{"formula": "NHNH adsorbed on Mo(111)", "xc": "detailed balance with unit sticking on optB88-vdW//rev-vdW-DF2", "remark": "the same calculation in rev-vdW-DF2 missed its lab check on binding energies", "log10 k_des (s⁻¹) at 200 °C": -14.1, "log10 k_des (s⁻¹) at 300 °C": -8.7, "log10 k_des (s⁻¹) at 400 °C": -4.9}
{"formula": "Ru(C6H6)(chd) adsorbed on Ru(0001)", "case": "chd: 1,3-cyclohexadiene", "xc": "detailed balance with unit sticking on r2SCAN+rVV10//rev-vdW-DF2", "remark": "the same calculation in rev-vdW-DF2 missed its lab check on binding energies", "log10 k_des (s⁻¹) at 200 °C": -5.2, "log10 k_des (s⁻¹) at 300 °C": -1.3, "log10 k_des (s⁻¹) at 400 °C": 1.4}